Computed values

- Mg4Rh2AuCu (space group R-3m), neutral Au vacancy, 32-atom cell, from the pure elements: WC (remark: doubtful: it includes the strain energy of another functional's geometry) defect formation energy 1.55 eV
- RaCd2Sb2 (space group P-3m1), (10-11) surface, 11.1 Å film: hybrid DFT (HSE06) computed E_g (direct) 1.245 eV
- La3P2(11-20) slab (space group R-3m, no. 166), 6.2 Å thick: WC (remark: doubtful: it includes the strain energy of another functional's geometry) surface formation energy 1.07 J m⁻²
- Fe2Co3Pt2Ni (space group C2, no. 5): DFT-PBEsol D(E) averaged from about 0.4 eV below to about 0.4 eV above E_F 1.029 states/eV per atom, spin polarization around the Fermi energy -37.13 %, maximum atom-resolved spin moment 2.825 μ_B
- SnAt2 (space group P6_3mc, no. 186), sheet, layer number N = 1: rVV10 hole conductivity effective mass (directional harmonic mean) 0.789 m₀
- As4O2Se3S (space group Cm, no. 8): rev-vdW-DF2 electron effective mass m* 0.36 m₀
- ordered Ba1.5Sr1.5LaIn4 (space group I4/mmm, no. 139): r2SCAN+SOC computed band gap 0.00 eV
- V2WFe4Ga (space group Pmmm): DFT (r2SCAN) (remark: doubtful) atomic volume 13.0 A^3/atom